Calculated properties

GAM run on orthorhombic Ca₂RhPdGa in Imm2 finished: DOS near E_F (about ±0.2 eV) = 0.452 states/eV per atom
r2SCAN+SOC run on BaZrPt in P4/nmm finished: ΔE_f = -0.75 eV/atom